r2SCAN gives ZrPtGa (P-62c) a reflectance (450 nm) of 49 %, a reflectance (550 nm) of 57 %, a reflectance (633 nm) of 54 % and a reflectance (650 nm) of 54 %. r2SCAN predicts that ScZrCd₆ (P-6m2) has a reflectance (450 nm) of 50 %, a reflectance (550 nm) of 49 %, a reflectance (633 nm) of 54 % and a reflectance (650 nm) of 56 %. r2SCAN gives Mg₂ZnSn₂ (Ibam) a reflectance (450 nm) of 72 %, a reflectance (550 nm) of 66 %, a reflectance (633 nm) of 56 % and a reflectance (650 nm) of 55 %. r2SCAN+rVV10 gives CaY₂Te₃ (Immm) a reflectance (450 nm) of 16 %, a reflectance (550 nm) of 10 %, a reflectance (633 nm) of 13 % and a reflectance (650 nm) of 16 %.